{"formula": "Bi3GaSc2", "sg": "No. 187", "case": "ε_biax = -0.75% in the (11-20) plane", "xc": "PBE", "mean atomic volume [A^3/atom]": 29}